{"formula": "Rb2CuAs", "sg": "Cmcm", "case": "(110) surface, slab: large", "xc": "the study of adsorption in HSE06+D4 (starting from r2SCAN+rVV10's structures)", "remark": "at this coverage", "adsorption energy of H by HSE06+D4 [eV]": 0.36}
{"formula": "Sc3Hf4TaN8(01-12) surface", "sg": "R-3m", "xc": "the study of adsorption in HSE06+D4 (starting from r2SCAN's structures)", "remark": "on one of two sides that nearly tie", "adsorption energy of H by HSE06+D4 [eV]": -0.66, "adsorption energy of H less that of N by HSE06+D4 [eV]": -0.42}